{"formula": "structurally distorted (100)-oriented cubic TaN with a bare surface", "case": "surface Ta atom (bonded to 5 N, and to O of the adsorbate; 0.6 Å below the adsorbate-free surface's top heavy atom; one of 3 alike) beside intact adsorbed Si(OEt)4, at a coverage of 0.65/nm²", "xc": "r2SCAN+rVV10", "remark": "the thin slab distorts; the surface is metastable, as it has a lower form", "minimum Ta–N bond length [Å]": 2.18, "maximum bond distance r_max(Ta–N) [Å]": 2.31, "substrate–adsorbate bond distance d(Ta–O) [Å]": 2.20}